Computed values

- TiGeO4 (space group #119): PBE0 (remark: doubtful: it includes the strain energy of another functional's geometry) energy of mixing ΔE_mix (reference states: TiO2 and GeO2, both in space group I41/amd) 16.96 meV atom⁻¹
- Ti3GeO8 (space group #21): LAK (remark: doubtful: it includes the strain energy of another functional's geometry) energy of mixing ΔE_mix (reference states: TiO2 and GeO2, both in space group I41/amd) 7.274 meV atom⁻¹